Crystal; Symmetry; Method; Result
orthorhombic PuCuHg; Imma, No. 74; r2SCAN meta-GGA; "mass per unit volume 13.51 g/cm3; formation energy ΔEcp relative to the most competing phases 168 meV/atom; atomization energy per atom 2.62 eV/atom; density of states at the Fermi level 1.08 per eV per atom"
triclinic BeB₉O₁₃(OH)₃; P1, No. 1; the RPA on the volume (on r2SCAN's orbitals); RPA equilibrium volume 7.00 Å^3/atom
KSrSb; F-43m; r2SCAN meta-GGA; formation energy -0.92 eV/atom
monoclinic FeAlO₃; C2/m, No. 12; r2SCAN+U; "stabilisation energy of spiral magnetic order with respect to the lowest-energy collinear order 0.0 meV per magnetic atom; departure from collinearity between the closest mutually rotated neighbouring moments in the spiral 0.00 °; magnitude of the spin-spiral wave vector q 0 ° per nm"